Computed values

r²SCAN gives Ag2ZnO4 in I41/a a pressure derivative of the band gap of 7.4 meV/GPa, a theoretical band gap volume deformation potential of -0.79 eV, a theoretical V(∂E_g^dir/∂V) of -1.72 eV and a modulus of hydrostatic compression of 108 GPa.
r2SCAN+rVV10 predicts that NiSiSe3 in C2/m has a pressure derivative of the band gap of -53.4 meV/GPa, a theoretical band gap volume deformation potential of 1.07 eV, a theoretical V(∂E_g^dir/∂V) of 0.26 eV and a modulus of hydrostatic compression of 20.1 GPa.
r²SCAN gives Sr3CoN3 in P63/m a pressure derivative of the band gap of -2.0 meV/GPa, a theoretical band gap volume deformation potential of 0.12 eV, a theoretical V(∂E_g^dir/∂V) of 0.12 eV, a logarithmic volume derivative of the magnetic moment of 0.15 and a modulus of hydrostatic compression of 60.3 GPa.
r²SCAN gives SrAg2SiSe2S2 in C2 a pressure derivative of the band gap of -33.9 meV/GPa, a theoretical band gap volume deformation potential of 1.41 eV, a theoretical V(∂E_g^dir/∂V) of 2.02 eV and a modulus of hydrostatic compression of 41.7 GPa.
r²SCAN gives GdTa3O9 in C2/m a pressure derivative of the band gap of 14.6 meV/GPa, a theoretical band gap volume deformation potential of -2.90 eV, a theoretical V(∂E_g^dir/∂V) of -3.08 eV, a logarithmic volume derivative of the magnetic moment of 0.02 and a modulus of hydrostatic compression of 198 GPa.
r2SCAN+U predicts that CaMo3(BO3)4 in C2 has a pressure derivative of the band gap of -3.8 meV/GPa, a theoretical band gap volume deformation potential of 0.60 eV, a theoretical V(∂E_g^dir/∂V) of 0.42 eV, a logarithmic volume derivative of the magnetic moment of 0.10 and a modulus of hydrostatic compression of 158 GPa.
r2SCAN+rVV10 predicts that TaTe2Br6 in P-1 has a pressure derivative of the band gap of -130 meV/GPa, a theoretical band gap volume deformation potential of 1.70 eV, a theoretical V(∂E_g^dir/∂V) of 1.82 eV and a modulus of hydrostatic compression of 13.1 GPa.
r2SCAN+U gives Ba2MnTaO6 in C2/c a pressure derivative of the band gap of -15.1 meV/GPa, a theoretical band gap volume deformation potential of 2.22 eV, a theoretical V(∂E_g^dir/∂V) of 2.60 eV, a logarithmic volume derivative of the magnetic moment of 0.29 and a modulus of hydrostatic compression of 147 GPa.
r²SCAN gives CsCaP3O9 in Pnma a pressure derivative of the band gap of 78.7 meV/GPa, a theoretical band gap volume deformation potential of -2.54 eV, a theoretical V(∂E_g^dir/∂V) of -2.88 eV and a modulus of hydrostatic compression of 32.3 GPa.
r2SCAN+U gives NiCoP2O7 in C2 a pressure derivative of the band gap of -3.1 meV/GPa, a theoretical band gap volume deformation potential of 0.45 eV, a theoretical V(∂E_g^dir/∂V) of 0.64 eV, a logarithmic volume derivative of the magnetic moment of 0.03 and a modulus of hydrostatic compression of 145 GPa.
r2SCAN+rVV10 gives ordered W0.75Mo0.25Se1.5S0.5 in P3m1 a pressure derivative of the band gap of -15.4 meV/GPa, a theoretical band gap volume deformation potential of 0.61 eV, a theoretical V(∂E_g^dir/∂V) of -1.33 eV and a modulus of hydrostatic compression of 39.6 GPa.
r²SCAN predicts that AgCrTiS4 in P2/m has a pressure derivative of the band gap of -34.6 meV/GPa, a theoretical band gap volume deformation potential of 2.00 eV, a theoretical V(∂E_g^dir/∂V) of 2.05 eV, a logarithmic volume derivative of the magnetic moment of 0.20 and a modulus of hydrostatic compression of 57.8 GPa.
r2SCAN+rVV10 predicts that C18H28N2O2 in P-1 has a pressure derivative of the band gap of -46.4 meV/GPa, a theoretical band gap volume deformation potential of 0.54 eV, a theoretical V(∂E_g^dir/∂V) of -0.09 eV and a modulus of hydrostatic compression of 11.6 GPa.
r2SCAN+U gives SrCaMn(PO4)2 in P-1 a pressure derivative of the band gap of 19.6 meV/GPa, a theoretical band gap volume deformation potential of -1.52 eV, a theoretical V(∂E_g^dir/∂V) of -1.52 eV, a logarithmic volume derivative of the magnetic moment of 0.04 and a modulus of hydrostatic compression of 77.4 GPa.
r2SCAN+rVV10 predicts that C20H22N2NiO10S2 in P-1 has a pressure derivative of the band gap of -135 meV/GPa, a theoretical band gap volume deformation potential of 2.32 eV, a theoretical V(∂E_g^dir/∂V) of 2.21 eV and a modulus of hydrostatic compression of 17.2 GPa.
r2SCAN+rVV10 gives C5H8CuO5 in P21/c a pressure derivative of the band gap of -4.1 meV/GPa, a theoretical band gap volume deformation potential of 0.09 eV, a theoretical V(∂E_g^dir/∂V) of 0.06 eV, a logarithmic volume derivative of the magnetic moment of -0.01 and a modulus of hydrostatic compression of 22.0 GPa.